{"formula": "β-MoTe2 (001)/hexagonal CdS (10-10)", "xc": "r2SCAN+rVV10", "remark": "this method failed a lab check: work of separation", "work of separation W_sep [J/m^2]": 0.285}
{"formula": "WSi2/ZnS (001)", "xc": "r2SCAN", "interface energy [J/m^2]": 2.07}
{"formula": "Pm-3m HfRu(110) on Fm-3m CdF2(110), fit 3", "xc": "r2SCAN+rVV10", "remark": "this method failed a lab check: work of separation", "work of separation W_sep [J/m^2]": 2.54}
{"formula": "AuInNb6", "sg": "P4/mmm", "xc": "r2SCAN", "magnetic moment per atom [μB/atom]": 0.00}
{"formula": "Fm-3m Ir(110) on P63/mmc MnAs(10-10)", "xc": "r2SCAN+rVV10", "work of separation W_sep [J/m^2]": 3.77, "shortest nearest-neighbour distance across the interface [angstrom]": 2.42, "work function of Ir minus that of MnAs [eV]": -0.0279}
{"formula": "cubic CdTe (110)/tetragonal PbTiO3 (100)", "xc": "r2SCAN+rVV10 with HSE06 band edges", "valence band offset (CdTe relative to PbTiO3) [eV]": 1.38, "conduction band offset (CdTe relative to PbTiO3) [eV]": -0.186}
{"formula": "B6GaTa2Zr2", "sg": "P3m1", "xc": "r2SCAN+rVV10", "work of adhesion to Cu(111) (r2SCAN+rVV10) [J/m^2]": 4.13}
{"formula": "Fm-3m NaF(100) on Pmn21 Ag3PS4(100)", "xc": "r2SCAN+rVV10 with HSE06 band edges", "valence band offset (NaF relative to Ag3PS4) [eV]": -3.37, "conduction band offset (NaF relative to Ag3PS4) [eV]": 3.17}
{"formula": "ZrSeS on Mo0.25W0.75Se2", "xc": "r2SCAN+rVV10 with HSE06 band edges", "remark": "this method failed a lab check: barrier for holes", "valence band offset (Mo0.25W0.75Se2 relative to ZrSeS) [eV]": 0.851}
{"formula": "orthorhombic CoB (110)/orthorhombic SrSnO3 (010), fit 4", "xc": "r2SCAN+rVV10", "shortest nearest-neighbour distance across the interface [angstrom]": 1.39, "interface dipole Δ [eV]": 1.25}
{"formula": "orthorhombic AgCu2PS4 (010)/cubic PbTiO3 (100)", "xc": "r2SCAN+rVV10", "work of separation W_sep [J/m^2]": 0.520, "shortest nearest-neighbour distance across the interface [angstrom]": 1.97, "interface dipole Δ [eV]": 0.293}
{"formula": "cubic Si (100)/rhombohedral NaInS2 (10-14)", "xc": "r2SCAN+rVV10", "work of separation W_sep [J/m^2]": 1.14, "shortest nearest-neighbour distance across the interface [angstrom]": 2.16, "interface dipole Δ [eV]": 1.69}